Computed values

compound	system	functional	remark	core-level Zn 2p binding-energy shift (relative to its element's mean in the defect-free film) [eV]
glassy InGaZnO4	Zn atom (neighbours O at 1.96, 2.08 and 2.12 Å; H at 1.62 Å; nearest metal Zn at 2.88 Å; 1.62 Å from the defect) at an O vacancy with one H 4.0 Å away (charge -1; as H on metal; the missing O was bonded to 1 In, 1 Ga and 1 Zn; the metals nearest to the vacant site are Ga at 1.4 Å, In at 1.7 Å, Zn at 2.2 Å, Zn at 3.3 Å and In at 3.5 Å)	HSE06 ΔSCF on r2SCAN geometries	not checked against measurements; a learned potential made the glass; metals trap two of the electrons, and in HSE06 such forms are almost never as stable as charge +1; without the cell's charged background, about 0.2 eV higher per unit of positive charge	0.01